Simulation summary

According to TASK, a near-interfacial As atom occupying one Si site in a stack of SiO2 on the polar planes of 4H-SiC (2.5 Å into the amorphous SiO2 from interface 2, the C face, (000-1), of 4H-SiC against SiO2, at a site bonded to 1 C + 3 O) (remark: one site in one model; its depth differs with its charge; the same calculation in HSE06 missed its lab check) has an effective correlation energy U for defect charge q = 0 of 0.64 eV.